GeSiO4 (P21/c) by PBE -> lattice constant a 5.169 Å, lattice constant b 4.368 Å, lattice constant c 5.168 Å, density 5.143 g/cm³, mean distance to the nearest neighbour 1.797 Å, β of the conventional cell 114.3 °
MoN (P63/mmc), W substituting for Mo (site 2 of 2), 6.25% W by r2SCAN -> lattice constant a 2.849 Å, lattice constant c 11.42 Å, mean distance from the doped site to its 6 nearest neighbours 2.206 Å, change in volume per atom 0.085 %
TiSn2Se6 (C2/m) by PBE+D3(BJ) -> lattice constant a 13.41 Å, lattice constant b 3.733 Å, lattice constant c 8.766 Å, density 5.854 g/cm³, mean distance to the nearest neighbour 2.638 Å, β of the conventional cell 101.1 °
Ta2Se (P4/nmm), Te replacing Se (TeSe), 1 in 8 by r2SCAN+D3(BJ) -> lattice constant a 3.377 Å, lattice constant c 10.08 Å, mean distance from the doped site to its 5 nearest neighbours 2.887 Å, change in volume per atom 2.212 %
CdHgSe2 (P3m1) by PBEsol -> lattice constant a 4.329 Å, lattice constant c 7.068 Å
ScNiSi (Pnma), Hf replacing Sc (HfSc), 25% Hf by PBE -> lattice constant a 6.427 Å, lattice constant b 3.999 Å, lattice constant c 6.963 Å, mean distance from the doped site to its 16 nearest neighbours 2.982 Å, change in volume per atom -0.446 %
wollastonite (CaSiO3) (P-1), B replacing Si (BSi) (site 2 of 3), 1 in 6 by PBEsol -> lattice constant a 7.018 Å, lattice constant b 7.290 Å, lattice constant c 7.843 Å, mean distance from the doped site to its 4 nearest neighbours 1.473 Å, change in volume per atom -2.414 %
LiFeP (P4/nmm), Sb replacing P (SbP), 12.5% Sb by PBEsol -> lattice constant a 3.694 Å, lattice constant c 5.962 Å, mean distance from the doped site to its 4 nearest neighbours 2.469 Å, change in volume per atom 3.503 %
ZrTiN2 (R-3m), Mo replacing Ti (MoTi), 1 in 7 by PBE -> lattice constant a 3.150 Å, lattice constant c 15.24 Å, mean distance from the doped site to its 6 nearest neighbours 2.233 Å, change in volume per atom 0.207 %
Li4SrSe2I2 (P4/mmm), S substituting for I (4-fold site), 1 in 8 by PBEsol -> lattice constant a 4.644 Å, lattice constant c 11.34 Å, mean distance from the doped site to its 4 nearest neighbours 3.034 Å, change in volume per atom -1.777 %
YScGaN3 (P3m1), O replacing N (ON) (next to 3 Ga and 3 Sc), 1 in 12 by PBE -> lattice constant a 3.253 Å, lattice constant c 7.841 Å, mean distance from the doped site to its 6 nearest neighbours 2.313 Å, change in volume per atom -0.129 %
InGaAs2 (P3m1), Zn replacing Ga (ZnGa), under -1.5% of biaxial strain in the (0001) plane, 1 in 9 by PBE -> lattice constant a 4.147 Å, lattice constant c 7.018 Å, mean distance from the doped site to its 4 nearest neighbours 2.497 Å, change in volume per atom 0.174 %